Computed values

DD-PBE0 run on an interstitial O2 molecule in amorphous In-Ga oxide (In:Ga = 3:1) (remark: a learned potential made the glass; not checked against measurements, and a related check on crystals missed) finished: standard deviation of the effective electron-electron correlation energy U over near-void sites = 0.39 eV